First-principles data

We ran PBEsol on rescaled r2SCAN geometries on the Pt-Al compound Pt2Al3 (space group P-3m1) (remark: not checked against measurements) and found that its bulk ballistic conductance per area at 300 K (along [2-1-10]) is 0.485 ×10¹⁵ S/m².